First-principles data

Calculations on Hf2AuSb3 (P-4m2, tetragonal) with r²SCAN yield an average volume per atom of 22.7 Å³/atom.

Calculations on Ba6As3Br2Cl (P-3m1, trigonal) with HSE06 yield a calculated direct gap Eg^dir of 1.76 eV and a calculated Eg (with SOC) of 1.73 eV.

Calculations on K3UCl6 (P21/c) with HSE06 yield a calculated E_gap of 3.13 eV.

With r2SCAN+rVV10, we obtain for gallium(III) sulfide (C2/m, monoclinic) a shortest Ga–S distance of 2.20 Å.

With r2SCAN+rVV10, we obtain for C6H6KNaO7 (P-1, triclinic) an oxygen 2p occupation number per atom of 4.7 and a centroid of the occupied O 2p PDOS (E_VBM = 0) of -3.03 eV.

Calculations on LaPd4Ga6 (P-6m2, hexagonal) with r²SCAN yield a reflectance (λ = 450 nm) of 51 %, a reflectance (λ = 550 nm) of 63 %, a reflectance (λ = 633 nm) of 68 % and a reflectance (λ = 650 nm) of 69 %.

With r²SCAN, we obtain for Ga4AsP3 (P-43m) a C11 of 136 GPa, a C12 of 57.6 GPa and a C44 of 69.7 GPa.

With HSE06, we obtain for CaBi2RhO6 (P21/c, monoclinic) a calculated E_gap of 0.86 eV.